First-principles data

Mg5Hf3 (P4/mmm) was studied in DFT (r2SCAN), where its D_calc equals 6.14 g/cc, its energy relative to competing phases equals 28 meV atom⁻¹, its crystal binding energy relative to isolated atoms equals 3.46 eV/atom and its D(EF) equals 0.68 per eV per atom.
Cu2SnSe2S (Cc) was studied in DFT (r2SCAN), where its D_calc equals 5.45 g/cc, its energy relative to competing phases equals 19 meV atom⁻¹ and its crystal binding energy relative to isolated atoms equals 3.54 eV/atom.
Ir2Zr3Ho (Fd-3m) was studied in DFT (r2SCAN), where its D_calc equals 10.71 g/cc, its energy relative to competing phases equals 161 meV atom⁻¹ and its D(EF) equals 0.99 per eV per atom.
Within DFT (r2SCAN), La3Mg2Ag3In (Amm2) is found to have a D_calc of 6.40 g/cc, an energy relative to competing phases of 9 meV atom⁻¹, a crystal binding energy relative to isolated atoms of 3.27 eV/atom and a D(EF) of 0.90 per eV per atom.
Ti7Cr8ScF48 (P-1) was studied in r²SCAN+U, where its D_calc equals 3.50 g/cc and its energy relative to competing phases equals 2 meV atom⁻¹.
Within DFT (r2SCAN), Ga2Cs2Sb2O7 (P-3m1) is found to have a D_calc of 4.72 g/cc, an energy relative to competing phases of -35 meV atom⁻¹ and a crystal binding energy relative to isolated atoms of 4.28 eV/atom.
Al2Au2La (P4/nmm) was studied in DFT (r2SCAN), where its D_calc equals 9.38 g/cc, its energy relative to competing phases equals -43 meV atom⁻¹, its crystal binding energy relative to isolated atoms equals 4.41 eV/atom and its D(EF) equals 0.54 per eV per atom.
Within hybrid DFT (HSE06), Mo2TbRbO8 (C2/c) is found to have a D_calc of 5.77 g/cc and an energy relative to competing phases of 27 meV atom⁻¹.
Ba5O4 (I4/m) was studied in DFT (r2SCAN), where its D_calc equals 5.69 g/cc, its energy relative to competing phases equals 73 meV atom⁻¹, its crystal binding energy relative to isolated atoms equals 4.78 eV/atom and its D(EF) equals 0.32 per eV per atom.
Within r²SCAN+rVV10, MnZnSi2O6 (C2/c) is found to have a D_calc of 4.00 g/cc, an energy relative to competing phases of 7 meV atom⁻¹ and a crystal binding energy relative to isolated atoms of 5.74 eV/atom.
Within r²SCAN+rVV10, Bi24PdTe23Se24 (P1) is found to have a D_calc of 7.12 g/cc, an energy relative to competing phases of 72 meV atom⁻¹ and a crystal binding energy relative to isolated atoms of 2.88 eV/atom.
Within HSE06+D3, In7Sb25S48 (Cm) (no spin) is found to have a D_calc of 4.58 g/cc.
GdAsO4 (I41/a) was studied in DFT (r2SCAN), where its D_calc equals 6.80 g/cc, its energy relative to competing phases equals -196 meV atom⁻¹ and its crystal binding energy relative to isolated atoms equals 5.61 eV/atom.
Experimentally, Cu2MnIn (Fm-3m) has a density of 8.24 g/cm³ (Heusler). Cu2MnIn (Fm-3m) was studied in DFT (r2SCAN), where its D_calc equals 8.38 g/cc, its energy relative to competing phases equals 25 meV atom⁻¹, its crystal binding energy relative to isolated atoms equals 3.41 eV/atom and its D(EF) equals 0.34 per eV per atom.
TaMnPt2 (P4/mmm) was studied in DFT (r2SCAN), where its D_calc equals 16.81 g/cc, its energy relative to competing phases equals 4 meV atom⁻¹, its crystal binding energy relative to isolated atoms equals 6.36 eV/atom and its D(EF) equals 0.26 per eV per atom.
Ag16Ca7BSe16 (Cm) was studied in HSEsol, where its D_calc equals 6.07 g/cc and its energy relative to competing phases equals 79 meV atom⁻¹.